Calculations on a Cl atom (bonded to Al) of intact adsorbed AlCl3 on clean MgO(100) (coverage 0.71 × 10¹⁴ cm⁻²) with r2SCAN on r2SCAN+rVV10 geometries yield a Bader atomic charge q(Cl) in the electronic ground state of -0.83 e, a net Bader charge of the core-ionized chlorine atom, core-hole charge included of 0.00 e and a gain in QTAIM electron population of the adsorbate due to the core hole (exaggerates the charge transfer) of 0.10.
With r2SCAN on r2SCAN+rVV10 geometries, we obtain for a Cl atom (bonded to 2 Zr of the surface) of the adsorbed product of the step MoO2Cl2 → MoO2Cl* + Cl* on bare monoclinic ZrO2(-111) (coverage 0.75 per nm²) (remark: the product may have lower forms) a Bader atomic charge q(Cl) in the electronic ground state of -0.71 e, a net Bader charge of the core-ionized chlorine atom, core-hole charge included of 0.02 e and a gain in QTAIM electron population of the adsorbate due to the core hole (exaggerates the charge transfer) of 0.22.
With r2SCAN on r2SCAN+rVV10 geometries, we obtain for a Cl atom (bonded to Hf, and to Al of the surface; Cl-Hf 2.56 Å, Cl-surface Al 2.29 Å) of intact adsorbed HfCl4 on bare (0001) surface of α-Al2O3 (coverage 0.73 × 10¹⁴ cm⁻²) (remark: at best metastable, as a reacted form is lower) a Bader atomic charge q(Cl) in the electronic ground state of -0.73 e, a net Bader charge of the core-ionized chlorine atom, core-hole charge included of 0.02 e and a gain in QTAIM electron population of the adsorbate due to the core hole (exaggerates the charge transfer) of 0.20.
With r2SCAN on r2SCAN+rVV10 geometries, we obtain for a Cl atom (bonded to 3 Mo of the surface) of the adsorbed product of the step TiCl4 → TiCl3* + Cl* on Mo(110)-(2×1) with 0.5 ML of O in threefold hollow sites (coverage 0.89 × 10¹⁴ cm⁻²) (remark: the product may have lower forms) a Bader atomic charge q(Cl) in the electronic ground state of -0.54 e, a net Bader charge of the core-ionized chlorine atom, core-hole charge included of -0.03 e and a gain in QTAIM electron population of the adsorbate due to the core hole (exaggerates the charge transfer) of 0.56.
Calculations on a Cl atom (bonded to Si; one of 2 alike) of intact adsorbed Si2Cl6 on a-InGaZnO4 with OH coverage of 6.9 nm⁻² (coverage 0.86 × 10¹⁴ cm⁻²) with r2SCAN on r2SCAN+rVV10 geometries (remark: one small patch, and a learned potential made the glass; the surface is metastable, as it has a lower form; at best metastable, as a reacted form is lower; a bond of the surface opens) yield a Bader atomic charge q(Cl) in the electronic ground state of -0.73 e, a net Bader charge of the core-ionized chlorine atom, core-hole charge included of 0.02 e and a gain in QTAIM electron population of the adsorbate due to the core hole (exaggerates the charge transfer) of 0.16.
With r2SCAN on r2SCAN+rVV10 geometries, we obtain for a Cl atom (bonded to Ta) of intact adsorbed TaCl5 on pristine Ir(111) (coverage 0.98 × 10¹⁴ cm⁻²) a Bader atomic charge q(Cl) in the electronic ground state of -0.54 e.
With r2SCAN on r2SCAN+rVV10 geometries, we obtain for a Cl atom (in Cl3H2MoN; bonded to Mo; one of 2 alike) of the adsorbed product of the step O-MoCl4* + NH3 → O-MoCl3(NH2)* + HCl (earlier: MoCl5 binds at O-H and loses Cl as HCl) on OH-terminated α-cristobalite SiO2(101) bearing 4.9 single Si–OH groups per square nanometer (coverage 0.61 × 10¹⁴ cm⁻²) (remark: the product may have lower forms) a Bader atomic charge q(Cl) in the electronic ground state of -0.47 e, a net Bader charge of the core-ionized chlorine atom, core-hole charge included of 0.11 e and a gain in QTAIM electron population of the adsorbate due to the core hole (exaggerates the charge transfer) of 0.17.
With r2SCAN on r2SCAN+rVV10 geometries, we obtain for a Cl atom (bonded to Al and 2 Ru of the surface) of reacted WOCl4 (split into Cl3OW (on Al and Ru) and Cl (on Al and Ru)) on clean RuAl(110) (coverage 1.00 × 10¹⁴ cm⁻²) (remark: other products may be lower) a Bader atomic charge q(Cl) in the electronic ground state of -0.62 e, a net Bader charge of the core-ionized chlorine atom, core-hole charge included of -0.10 e and a gain in QTAIM electron population of the adsorbate due to the core hole (exaggerates the charge transfer) of 0.58.
Calculations on a Cl atom (in Cl3MoO; bonded to Mo, and to Ru of the surface) of the adsorbed product of the step MoOCl4 → MoOCl3* + Cl* on pristine Ru(0001) (coverage 0.99 × 10¹⁴ cm⁻²) with r2SCAN on r2SCAN+rVV10 geometries (remark: the product may have lower forms) yield a Bader atomic charge q(Cl) in the electronic ground state of -0.50 e, a net Bader charge of the core-ionized chlorine atom, core-hole charge included of -0.02 e and a gain in QTAIM electron population of the adsorbate due to the core hole (exaggerates the charge transfer) of 0.72.
Calculations on a Cl atom (bonded to Hf of the surface) of the adsorbed product of the step HfCl4 → HfCl3* + Cl* on pristine (-111) facet of m-HfO2 (coverage 0.76 × 10¹⁴ cm⁻²) with r2SCAN on r2SCAN+rVV10 geometries (remark: the product may have lower forms) yield a Bader atomic charge q(Cl) in the electronic ground state of -0.67 e, a net Bader charge of the core-ionized chlorine atom, core-hole charge included of 0.07 e and a gain in QTAIM electron population of the adsorbate due to the core hole (exaggerates the charge transfer) of 0.22.
Calculations on a Cl atom (bonded to P; one of 3 alike) of intact adsorbed PCl3 on bare Si(100), with buckled dimers (p(2×2)) (coverage 0.85 per nm²) with r2SCAN on r2SCAN+rVV10 geometries (remark: at best metastable, as a reacted form is lower; less sure, as electrons probably drifted into a level that the hole pulls down) yield a net Bader charge of the core-ionized chlorine atom, core-hole charge included of 0.06 e and a gain in QTAIM electron population of the adsorbate due to the core hole (exaggerates the charge transfer) of 0.50.
Calculations on a Cl atom (bonded to Si and Co of the surface) of reacted SiMeCl3 (split into CH3Cl2Si (on Co and Si) and Cl (on Co and Si)) on pristine CoSi2(111) terminated by a complete Si–Co–Si triple layer (coverage 0.91 × 10¹⁴ cm⁻²) with r2SCAN on r2SCAN+rVV10 geometries (remark: other products may be lower) yield a Bader atomic charge q(Cl) in the electronic ground state of -0.67 e, a net Bader charge of the core-ionized chlorine atom, core-hole charge included of -0.10 e and a gain in QTAIM electron population of the adsorbate due to the core hole (exaggerates the charge transfer) of 0.48.
Calculations on a Cl atom (in Cl2H3HfN2; bonded to Hf; accepting an H bond from N; one of 2 alike) of the adsorbed product of the step N-HfCl3* + N2H4 → N-HfCl2(NHNH2)* + HCl (earlier: HfCl4 binds at N-H and loses Cl as HCl) on (0001) face of beta-Si3N4 bearing 6.0 NH2 and 6.0 NH species per square nanometre (coverage 0.67 × 10¹⁴ cm⁻²) with r2SCAN on r2SCAN+rVV10 geometries (remark: the product may have lower forms) yield a Bader atomic charge q(Cl) in the electronic ground state of -0.75 e, a net Bader charge of the core-ionized chlorine atom, core-hole charge included of 0.03 e, a gain in QTAIM electron population of the adsorbate due to the core hole (exaggerates the charge transfer) of 0.22 and a range of initial-state Cl 2p3/2 core-level shifts among like atoms (max − min) of 0.21 eV.
Calculations on a Cl atom (bonded to Hf; one of 2 alike) of intact adsorbed HfCl4 on bare GaAs(110) (coverage 0.74 per nm²) with r2SCAN on r2SCAN+rVV10 geometries yield a Bader atomic charge q(Cl) in the electronic ground state of -0.57 e, a net Bader charge of the core-ionized chlorine atom, core-hole charge included of 0.09 e and a gain in QTAIM electron population of the adsorbate due to the core hole (exaggerates the charge transfer) of 0.28.
With r2SCAN on r2SCAN+rVV10 geometries, we obtain for a Cl atom (in Cl5W; bonded to W) of reacted WCl6 (split into Cl5W (on Rh) and Cl (on Rh)) on pristine Rh(111) (coverage 1.01 × 10¹⁴ cm⁻²) (remark: other products may be lower) a Bader atomic charge q(Cl) in the electronic ground state of -0.51 e.
Calculations on a Cl atom (bonded to Sn, and to Si of the surface; one of 2 alike) of intact adsorbed SnCl4 on clean NiSi(010) surface (indexed in Pnma with b as the shortest axis) (coverage 0.89 × 10¹⁴ cm⁻²) with r2SCAN on r2SCAN+rVV10 geometries (remark: the thin slab distorts; the surface is metastable, as it has a lower form; partly dissociated, with a bond stretched by over 18%; at best metastable, as a reacted form is lower) yield a Bader atomic charge q(Cl) in the electronic ground state of -0.73 e, a net Bader charge of the core-ionized chlorine atom, core-hole charge included of -0.09 e and a gain in QTAIM electron population of the adsorbate due to the core hole (exaggerates the charge transfer) of 0.48.
Calculations on a Cl atom (in ClMoO2; bonded to Mo) of the adsorbed product of the step O-H* + MoO2Cl2 → O-MoO2Cl* + HCl on germanium (100) surface (2×1) whose dimers each carry one hydrogen atom and one OH group, with all the groups on the same side of the row (coverage 0.78 × 10¹⁴ cm⁻²) with r2SCAN on r2SCAN+rVV10 geometries (remark: the product may have lower forms) yield a Bader atomic charge q(Cl) in the electronic ground state of -0.54 e.
Calculations on chlorine trapped by the molybdenum vacancy in Mo3Al (Pm-3n, cubic) (Cl coordinated by 3 Al and 6 Mo) with r2SCAN yield a q_Bader(Cl) of -0.98 e and a Bader atomic volume of chlorine of 16.1 Å^3.
With r2SCAN, we obtain for chlorine trapped by the nickel vacancy in NiAl (Pm-3m, cubic) (Cl coordinated by 8 Al and 6 Ni) a q_Bader(Cl) of -1.20 e and a Bader atomic volume of chlorine of 17.7 Å^3.
Calculations on a Cl atom (in Cl4Mo; bonded to Mo, and to Cu of the surface; one of 2 alike) of the adsorbed product of the step MoCl5 → MoCl4* + Cl* on pristine Cu(111) (coverage 1.14 × 10¹⁴ cm⁻²) with r2SCAN on r2SCAN+rVV10 geometries (remark: the product may have lower forms) yield a Bader atomic charge q(Cl) in the electronic ground state of -0.57 e, a net Bader charge of the core-ionized chlorine atom, core-hole charge included of -0.02 e and a gain in QTAIM electron population of the adsorbate due to the core hole (exaggerates the charge transfer) of 0.64.
With r2SCAN on r2SCAN+rVV10 geometries, we obtain for a Cl atom (bonded to Si) of intact adsorbed SiHCl3 on bare C54-TiSi2(001) (coverage 0.64 per nm²) (remark: the thin slab distorts; the surface is metastable, as it has a lower form; at best metastable, as a reacted form is lower) a Bader atomic charge q(Cl) in the electronic ground state of -0.73 e.
With r2SCAN, we obtain for Cl migration by the interstitial mechanism in Al3Sc (Pm-3m) (at the highest saddle for diffusion in three dimensions, Cl next to 3 Al and 2 Sc, host Al displaced off the lattice sites) a q_Bader(Cl) of -1.40 e and a Bader atomic volume of chlorine of 19.2 Å^3.